Within DFT (r2SCAN), monoclinic CuSrBaO3 [C2/m, monoclinic] (at 600 kelvin) is found to have a lattice thermal conductivity along the a axis within a single 100 nm grain of 2.0 W/(m·K), a phonon thermal conductivity in the b direction inside one 100 nm grain of 2.6 W/(m·K) and a c-axis κph within one 100 nm crystallite of 1.8 W/(m·K).

Within r²SCAN+rVV10, PtGeS4 [C2/m] (at 300 K) is found to have a lattice thermal conductivity along the a axis within a single 100 nm grain of 1.4 W/(m·K), a phonon thermal conductivity in the b direction inside one 100 nm grain of 18 W/(m·K) and a c-axis κph within one 100 nm crystallite of 15 W/(m·K).

Within r²SCAN+rVV10, tetragonal AlIn4AgSe8 [P-42m, tetragonal] (at 300 kelvin) is found to have a lattice thermal conductivity along the a axis within a single 100 nm grain of 1.5 W/(m·K), a phonon thermal conductivity in the b direction inside one 100 nm grain of 1.5 W/(m·K) and a c-axis κph within one 100 nm crystallite of 0.46 W/(m·K).

Within DFT (r2SCAN), orthorhombic AlLaBaO4 [P212121, orthorhombic] (at 300 kelvin) is found to have a lattice thermal conductivity along the a axis within a single 100 nm grain of 1.7 W/(m·K), a phonon thermal conductivity in the b direction inside one 100 nm grain of 1.8 W/(m·K) and a c-axis κph within one 100 nm crystallite of 1.7 W/(m·K).

Within r²SCAN+U, tetragonal MnZnO2 [I-42d, tetragonal] (at 300 kelvin) is found to have a lattice thermal conductivity along the a axis within a single 100 nm grain of 14 W/(m·K), a phonon thermal conductivity in the b direction inside one 100 nm grain of 14 W/(m·K) and a c-axis κph within one 100 nm crystallite of 13 W/(m·K).

CsGaS2-mC16 [C2/c] (at 300 K) was studied in r²SCAN+rVV10, where its lattice thermal conductivity along the a axis within a single 100 nm grain equals 1.0 W/(m·K), its phonon thermal conductivity in the b direction inside one 100 nm grain equals 0.56 W/(m·K) and its c-axis κph within one 100 nm crystallite equals 3.4 W/(m·K).

Sn2SeS3 [Cm] (at 600 K) was studied in r²SCAN+rVV10, where its lattice thermal conductivity along the a axis within a single 100 nm grain equals 1.3 W/(m·K), its phonon thermal conductivity in the b direction inside one 100 nm grain equals 4.0 W/(m·K) and its c-axis κph within one 100 nm crystallite equals 3.9 W/(m·K).

monoclinic MoGaO3 [C2/c, monoclinic] (at 300 kelvin) was studied in r²SCAN+U, where its lattice thermal conductivity along the a axis within a single 100 nm grain equals 8.4 W/(m·K), its phonon thermal conductivity in the b direction inside one 100 nm grain equals 6.2 W/(m·K) and its c-axis κph within one 100 nm crystallite equals 8.8 W/(m·K).

Cu2Cr3HfS8 [Pmna] (at 300 K) was studied in DFT (r2SCAN) (remark: metallic, and in good metals electrons carry most of the heat; the lattice part leaves out scattering by electrons, so may be too high), where its lattice thermal conductivity along the a axis within a single 100 nm grain equals 3.4 W/(m·K), its phonon thermal conductivity in the b direction inside one 100 nm grain equals 2.5 W/(m·K) and its c-axis κph within one 100 nm crystallite equals 2.9 W/(m·K).

Within DFT (r2SCAN), rhombohedral WNb2Ba4O12 [R3m, rhombohedral] (at 300 kelvin) is found to have a lattice thermal conductivity along the a axis within a single 100 nm grain of 2.1 W/(m·K), a phonon thermal conductivity in the b direction inside one 100 nm grain of 2.1 W/(m·K) and a c-axis κph within one 100 nm crystallite of 1.3 W/(m·K).

monoclinic Ge2P2S6 [Pc, monoclinic] (at 300 kelvin) was studied in r²SCAN+rVV10, where its lattice thermal conductivity along the a axis within a single 100 nm grain equals 1.2 W/(m·K), its phonon thermal conductivity in the b direction inside one 100 nm grain equals 0.62 W/(m·K) and its c-axis κph within one 100 nm crystallite equals 1.2 W/(m·K).

trigonal Mg2BaSb2 [P-3m1, trigonal] (at 600 kelvin) was studied in r²SCAN+rVV10, where its lattice thermal conductivity along the a axis within a single 100 nm grain equals 2.6 W/(m·K), its phonon thermal conductivity in the b direction inside one 100 nm grain equals 2.6 W/(m·K) and its c-axis κph within one 100 nm crystallite equals 2.4 W/(m·K).